Calculated properties

* tetragonal BaCN2, (112) surface plane: r²SCAN ionisation energy 3.83 eV
* sodium nickel fluoride (Na2NiF4) (Pbam), (111) surface plane: r²SCAN ionisation energy 5.41 eV
* As2O5 (P2_12_12_1), (010) surface plane: r²SCAN ionisation energy 9.38 eV
* potassium thorium oxide (K2ThO3) (C2/c), (13-3) surface plane: r2SCAN+rVV10 ionisation energy 3.55 eV